According to RPBE//rev-vdW-DF2, the reaction Ru(dmpd)* + H* → Ru* + Hdmpd* on Ru(10-15) (Hdmpd: 2,4-dimethyl-1,3-pentadiene, dmpd: 2,4-dimethylpentadienyl) (remark: the saddle is only one stage's, and another may be higher; DFT didn't follow the whole path) has an E_act vs. separately adsorbed reactants of 1.32 eV.